Computed values

Within r²SCAN+SOC, p-type transport in Zr2TiNi4Sb4 in I-42m, tetragonal (remark: The undoped crystal's own electrons and holes change the coefficient by 10 μV/K or more up to 10¹⁸ per cm³ at 600 K and up to 10¹⁹ at 900 K, and the second set's often at heavier doping and lower temperature too. Those values, of which some even have their sign reversed, hang on the gap, and on giving electrons and holes the same relaxation time. HSE06 gives these bands a gap of 0.69 eV) is found to have a Seebeck coefficient at 600 K (doping 1e+18 per cm³) of 466 μV/K, a Seebeck coefficient at 600 K (doping 1e+19 per cm³) of 443 μV/K, a Seebeck coefficient at 600 K (doping 1e+20 per cm³) of 254 μV/K and a Seebeck coefficient at 600 K (doping 1e+21 per cm³) of 120 μV/K.
Within r²SCAN+SOC, electrons as charge carriers in NaSn2(PO4)3 in R-3, rhombohedral is found to have a Seebeck coefficient at 300 K (doping 1e+18 per cm³) of -407 μV/K, a Seebeck coefficient at 300 K (doping 1e+19 per cm³) of -216 μV/K and a Seebeck coefficient at 300 K (doping 1e+20 per cm³) of -70 μV/K.
Within PBEsol+U, Sr6Ru3O14 in P3, trigonal (remark: signs depend on the cell's orientation) is found to have a piezoelectric stress coefficient (e11) of 0.00 C/m², a piezoelectric stress coefficient (e14) of -0.06 C/m², a piezoelectric stress coefficient (e15) of 0.00 C/m², a piezoelectric stress coefficient (e22) of -0.11 C/m², a piezoelectric stress coefficient (e31) of -0.17 C/m² and a piezoelectric stress coefficient (e33) of 0.94 C/m².
alpha-BaCu2S2 was studied in r²SCAN+SOC, where its undoped conductivity over relaxation time (a, 900 K) equals 0.0012 ×10¹⁸ per Ω m s, its undoped conductivity over relaxation time (b, 900 K) equals 0.0055 ×10¹⁸ per Ω m s and its undoped conductivity over relaxation time (c, 900 K) equals 0.00090 ×10¹⁸ per Ω m s.
Within r²SCAN+U, AgCoIrF6 in P-31c, trigonal is found to have a rms displacement along one axis at 0 K (Ag) of 0.046 Å, a rms displacement along one axis at 0 K (Co) of 0.047 Å, a rms displacement along one axis at 0 K (Ir) of 0.034 Å and a rms displacement along one axis at 0 K (F) of 0.066 Å.
ZnGa2Te3Se in P1, triclinic was studied in r²SCAN+SOC, where its undoped carriers of each sign (600 K) equals 1.7e+14 per cm³ and its undoped carriers of each sign (900 K) equals 2e+16 per cm³.
Electrons in InGaAsP in R3m was studied in HSE06+SOC, where its Seebeck coefficient at 900 K (doping 1e+18 per cm³) equals -324 μV/K, its Seebeck coefficient at 900 K (doping 1e+19 per cm³) equals -178 μV/K and its Seebeck coefficient at 900 K (doping 1e+20 per cm³) equals -97 μV/K.
CsTmCdTe3 in Cmcm was studied in r²SCAN+rVV10 and r²SCAN, where its electron Frohlich coupling equals 1.76, its electron polaron binding equals 28 meV, its electron polaron mass equals 0.70 m_e, its hole Frohlich coupling equals 1.68, its hole polaron binding equals 27 meV and its hole polaron mass equals 0.61 m_e.